{"formula": "4H-SiC", "case": "F_i-V_Si pair, Si_h site, net magnetic moment 0 μB when the charge is +1 and 1 μB when it is 0", "xc": "hybrid DFT (HSE06)", "remark": "the same atoms are lower as another defect; the spin is unsure; the carrier changes its orbital on the way; such barriers missed their lab check, and real ones can be far lower", "Marcus-theory energy barrier to hole capture, initial charge 0 [eV]": 0.00}
{"formula": "cubic GaP", "case": "point defect Pt_Ga, total magnetic moment 0 μB for q = -1 and 1 μB for q = -2", "xc": "HISS", "remark": "the spin is unsure; a lower electronic state was found; other motions may carry the capture; the carrier changes its orbital on the way; such barriers missed their lab check, and real ones can be far lower", "Marcus-theory energy barrier to hole capture, initial charge -2 [eV]": 1.65}
{"formula": "beta-Si3N4", "sg": "P63/m", "case": "B on Si's site next to C on Si's site, net spin 0 μB at charge -1 and 1 μB at charge -2", "xc": "hybrid DFT (HSE06)", "remark": "the pair isn't bound at some charges; other motions may carry the capture; from an extrapolated curve; such barriers missed their lab check, and real ones can be far lower", "Marcus-theory energy barrier to hole capture, initial charge -2 [eV]": 0.96}
{"formula": "zinc-blende BN", "case": "point defect Mn_B, total magnetic moment 3 μB for q = +1 and 4 μB for q = 0, metastable configuration at q = +1", "xc": "DFT (r2SCAN)", "remark": "a lower electronic state was found; such barriers missed their lab check, and real ones can be far lower", "Marcus-theory energy barrier to hole capture, initial charge 0 [eV]": 0.37}
{"formula": "monoclinic ZrO2", "sg": "P2_1/c, monoclinic", "case": "point defect Sr_Zr, total magnetic moment 1 μB for q = -1 and 0 μB for q = -2", "xc": "HISS", "remark": "one charge is never the lowest (negative U); the host also self-traps holes; such barriers missed their lab check, and real ones can be far lower", "Marcus-theory energy barrier to hole capture, initial charge -2 [eV]": 0.00}
{"formula": "cubic Y2O3", "sg": "Ia-3", "case": "Sb on Y's site, on the Y site with 6 O neighbours at a mean 2.28 Å, net spin 0 μB at charge -2 and 1 μB at charge -3", "xc": "hybrid DFT (HSE06)", "remark": "it has rearranged away from the named sites; one charge is never the lowest (negative U); one vibration describes it poorly; the host also self-traps holes; from an extrapolated curve; such barriers missed their lab check, and real ones can be far lower", "Marcus-theory energy barrier to hole capture, initial charge -3 [eV]": 1.74}
{"formula": "zinc-blende GaAs", "sg": "F-43m, cubic", "case": "point defect W_i, total magnetic moment 3 μB for q = +3 and 2 μB for q = +2", "xc": "hybrid DFT (HSE06)", "remark": "such barriers missed their lab check, and real ones can be far lower", "non-radiative electron-capture barrier by Marcus theory, starting from charge state +3 [eV]": 2.09, "classical barrier for hole capture at charge state +2 (configuration-coordinate diagram) [eV]": 0.03, "Marcus-theory energy barrier to hole capture, initial charge +2 [eV]": 0.03}
{"formula": "CuAu-I ordered InGaAs2", "sg": "P-4m2", "case": "Cr on Ga's site, net spin 3 μB at charge 0 and 4 μB at charge -1", "xc": "DFT (r2SCAN)", "remark": "one charge would lose its carrier to a band; such barriers missed their lab check, and real ones can be far lower", "non-radiative electron-capture barrier by Marcus theory, starting from charge state 0 [eV]": 0.18, "Marcus-theory energy barrier to hole capture, initial charge -1 [eV]": 0.23}
{"formula": "alpha-Al2O3", "case": "point defect Mo_i, total magnetic moment 2 μB for q = +2 and 1 μB for q = +1", "xc": "DFT (r2SCAN)", "remark": "such barriers missed their lab check, and real ones can be far lower", "non-radiative electron-capture barrier by Marcus theory, starting from charge state +2 [eV]": 0.64, "Marcus-theory energy barrier to hole capture, initial charge +1 [eV]": 2.46}
{"formula": "diamond cubic Si", "sg": "Fd-3m", "case": "Au on Si's site next to Ga on Si's site, net spin 1 μB at charge +1 and 2 μB at charge 0", "xc": "DD-r2SCAN", "remark": "the spin is unsure; such barriers missed their lab check, and real ones can be far lower", "Marcus-theory energy barrier to hole capture, initial charge 0 [eV]": 0.05}
{"formula": "HfZrO4", "sg": "Pc", "case": "F on O's site next to interstitial H, on the O site with 1 Hf + 2 Zr neighbours at a mean 2.11 Å, net spin 1 μB at charge +1 and 0 μB at charge 0, in a metastable form at charge 0", "xc": "DFT (r2SCAN)", "remark": "one charge is never the lowest (negative U); the host also self-traps holes; from an extrapolated curve; such barriers missed their lab check, and real ones can be far lower", "Marcus-theory energy barrier to hole capture, initial charge 0 [eV]": 2.22}
{"formula": "rutile TiO2", "sg": "P4_2/mnm, tetragonal", "case": "point defect Tc_Ti, total magnetic moment 2 μB for q = +1 and 3 μB for q = 0", "xc": "DFT (r2SCAN)", "remark": "depends on the cell's size; the host also self-traps holes; such barriers missed their lab check, and real ones can be far lower", "Marcus-theory energy barrier to hole capture, initial charge 0 [eV]": 0.02}